DFT results

## CuInSiTe4 (space group I-4), (001) surface, ending in half a plane of Te over CuIn and, on the other side, ending in half a plane of Te over Si
r2SCAN+rVV10 results
mean surface energy: 0.64 J/m²
empty surface states below conduction bottom: 0.57 eV
mean tensile surface stress averaged over directions: 0.7 N/m